Computed values

crystal & system & theory & remark & defect-induced initial-state O 1s core-level shift for one atom 4.3 Å from the defect center [eV] & initial-state O 1s core-level shift (CLS) in binding energy due to the defect for a single atom at 4.4 Å from its centre (lower in value of 2 inequivalent sites there) [eV] & defect-induced ΔE$_{B}$(O 1s) (initial state, one atom 4.4 Å from the defect center, higher of 2 distinct values there) [eV] & defect-induced initial-state Si 2p core-level shift for one atom 4.5 Å from the defect center [eV] & defect-induced initial-state Si 2p core-level shift for one atom 4.9 Å from the defect center [eV] \\
\hline
Si(001)–SiO$_{2}$ interface & Si dangling bond (backed by three Si, a model of the Pb1 centre) with added SH (charge 0; 0.4 Å into the amorphous SiO2 from the interface; nearest its centre are S at 0.8 Å, H at 1.2 Å and Si at 1.6 Å) in a stack & PBEsol on HSE06 geometries & atoms' shifts narrowly missed their lab check; one small model of the interface & 0.00 & 0.02 & 0.08 & 0.07 & 0.01 \\